| formula | case | method | remark | result |
|---|---|---|---|---|
| reaction Si2Cl6* → 2 SiCl3* on Si-terminated CoSi2(111) precovered with 2.7 Me-amd per nm² | 1.49 nm² cell, Me-amd: N,N'-dimethylacetamidinate | harmonic transition-state theory on r2SCAN+rVV10//rev-vdW-DF2 | the same calculation in rev-vdW-DF2 missed its lab check on clean surfaces' barriers; the layer has a lower arrangement that the search missed; the barrier may be too low, as DFT didn't follow the whole path; may be too fast, as any rise to the separated fragments isn't counted | log10 of the rate constant of the forward reaction in s⁻¹ at 200 °C 1.3; log10 of the rate constant of the forward reaction in s⁻¹ at 300 °C 3.5; log10 of the rate constant of the forward reaction in s⁻¹ at 400 °C 5.1; log10 of the reactive uptake coefficient at 300 °C, excluding site blocking by the layer -8.0 |
| elementary step CH$_3$CH$_2$I* → CH$_3$CHI* + H* on N(CH$_3$)$_2$-covered Mo(110) with 4.5 preadsorbed N(CH$_3$)$_2$ per nm² | 1.12 nm² surface supercell | harmonic transition-state theory on r2SCAN+rVV10//rev-vdW-DF2 | the same calculation in rev-vdW-DF2 missed its lab check on clean surfaces' barriers; the program warned about an electronic state; the layer rearranges into a higher form than its reference, and a lower one may exist; may be too fast, as any rise to the separated fragments isn't counted; a reactant or product has no intact minimum; further bonds break past the saddle | log10 of the rate constant of the forward reaction in s⁻¹ at 200 °C -6.8; log10 of the rate constant of the forward reaction in s⁻¹ at 300 °C -3.6; log10 of the rate constant of the forward reaction in s⁻¹ at 400 °C -1.3 |
| the reaction Mo(C6H6)* → Mo* + C6H6* on Mo/Si-terminated tetragonal MoSi2(110) | - | harmonic transition-state theory on optB88-vdW//rev-vdW-DF2 | the same calculation in rev-vdW-DF2 missed its lab check on barriers | log10 of the rate constant of the forward reaction in s⁻¹ at 200 °C -5.9; log10 of the rate constant of the forward reaction in s⁻¹ at 300 °C -2.5; log10 of the rate constant of the forward reaction in s⁻¹ at 400 °C -0.1; base-10 logarithm of the per-site reverse rate constant in s⁻¹ at 300 °C and unit coverages 10.4 |
| the reaction cyclo[CCCH2CH2CCCH2CH]* → cyclo[CCCH2CH2CCCHCH]* + H* on Ir(100) | - | harmonic transition-state theory on RPBE//rev-vdW-DF2 | - | log10 of the rate constant of the forward reaction in s⁻¹ at 200 °C 3.4; log10 of the rate constant of the forward reaction in s⁻¹ at 300 °C 5.3; log10 of the rate constant of the forward reaction in s⁻¹ at 400 °C 6.6; base-10 logarithm of the per-site reverse rate constant in s⁻¹ at 300 °C and unit coverages 3.1 |
| Ru(acac)2(CO)$_2$* → Ru(acac)(CO)$_2$* + acac* (acac = acetylacetonate) on Ru(10$\bar{1}$5) with a preadsorbed O layer of 5.9 per nm² | 1.69 nm² cell, acac: acetylacetonate | harmonic transition-state theory on r2SCAN+rVV10//rev-vdW-DF2 | the same calculation in rev-vdW-DF2 missed its lab check on clean surfaces' barriers; the layer rearranges into a higher form than its reference, and a lower one may exist; the search may have missed a lower arrangement of the layer; DFT didn't follow the whole path; may be too fast, as any rise to the separated fragments isn't counted | log10 of the rate constant of the forward reaction in s⁻¹ at 200 °C -0.5; log10 of the rate constant of the forward reaction in s⁻¹ at 300 °C 2.0; log10 of the rate constant of the forward reaction in s⁻¹ at 400 °C 3.8; log10 of the reactive uptake coefficient at 300 °C, excluding site blocking by the layer 0.0 |
| the reaction Ru(chd)(CO)3* → Ru(chd)(CO)2* + CO* on Al-terminated RuAl(100) precovered with 6.2 CH3 per nm² | 1.61 nm² cell, chd: 1,3-cyclohexadiene | harmonic transition-state theory on rev-vdW-DF2 | this method missed its lab check on clean surfaces' barriers; may be too fast, as any rise to the separated fragments isn't counted | log10 of the rate constant of the forward reaction in s⁻¹ at 200 °C -7.3; log10 of the rate constant of the forward reaction in s⁻¹ at 300 °C -4.3; log10 of the rate constant of the forward reaction in s⁻¹ at 400 °C -2.2; log10 of the reactive uptake coefficient at 300 °C, excluding site blocking by the layer -17.4 |
| elementary step CH$_3$OH* → CH$_3$O* + H* on CH$_2$CHCH$_2$-covered Rh(211) with 2.8 preadsorbed CH$_2$CHCH$_2$ per nm² | 1.07 nm² surface supercell | harmonic transition-state theory on rev-vdW-DF2 | this method missed its lab check on clean surfaces' barriers | log10 of the rate constant of the forward reaction in s⁻¹ at 200 °C 7.1; log10 of the rate constant of the forward reaction in s⁻¹ at 300 °C 8.1; log10 of the rate constant of the forward reaction in s⁻¹ at 400 °C 8.8; base-10 logarithm of the per-site reverse rate constant in s⁻¹ at 300 °C and unit coverages 5.0 |
| SiH$_3$CH$_3$* → SiH$_2$CH$_3$* + H* on the Ni/Si-terminated NiSi(010) surface (lattice parameters b < a < c) | - | harmonic transition-state theory on optB88-vdW//rev-vdW-DF2 | the same calculation in rev-vdW-DF2 missed its lab check on barriers; the barrier may be too low, as DFT didn't follow the whole path | log10 of the rate constant of the forward reaction in s⁻¹ at 200 °C 12.1; log10 of the rate constant of the forward reaction in s⁻¹ at 300 °C 12.3; log10 of the rate constant of the forward reaction in s⁻¹ at 400 °C 12.4; log10 of the reaction probability per incident gas molecule at 300 °C 0.0 |
| AlF$_2$I* → AlF$_2$* + I* on the Al-terminated NiAl(100) surface | - | harmonic transition-state theory on optB88-vdW//rev-vdW-DF2 | the same calculation in rev-vdW-DF2 missed its lab check on barriers | log10 of the rate constant of the forward reaction in s⁻¹ at 200 °C 11.1; log10 of the rate constant of the forward reaction in s⁻¹ at 300 °C 11.4; log10 of the rate constant of the forward reaction in s⁻¹ at 400 °C 11.6; base-10 logarithm of the per-site reverse rate constant in s⁻¹ at 300 °C and unit coverages 10.3; log10 of the reaction probability per incident gas molecule at 300 °C 0.0 |
| dissociation of adsorbed CH$_3$CCHC(CH$_2$)O into adsorbed CH$_2$C(O)CHC and CH$_3$ on the Al-terminated Ni$_2$Al$_3$(10$\bar{1}$1) surface | - | harmonic transition-state theory on RPBE//rev-vdW-DF2 | - | log10 of the rate constant of the forward reaction in s⁻¹ at 200 °C 3.3; log10 of the rate constant of the forward reaction in s⁻¹ at 300 °C 5.1; log10 of the rate constant of the forward reaction in s⁻¹ at 400 °C 6.3; base-10 logarithm of the per-site reverse rate constant in s⁻¹ at 300 °C and unit coverages -4.5 |
| reaction Hf(MeCp)N* + H* → HfN* + MeCpH* on Hf/N-terminated HfN(100) | MeCpH: 1-methylcyclopentadiene | harmonic transition-state theory on RPBE//rev-vdW-DF2 | close to its periodic image, so may depend on the cell's size; the path's real top is probably higher; only an estimate, as no saddle converged | log10 of the forward rate constant in s⁻¹ at 200 °C, per site at unit coverages -10.1; log10 of the forward rate constant in s⁻¹ at 300 °C, per site at unit coverages -6.2; log10 of the forward rate constant in s⁻¹ at 400 °C, per site at unit coverages -3.4; base-10 logarithm of the per-site reverse rate constant in s⁻¹ at 300 °C and unit coverages 8.3 |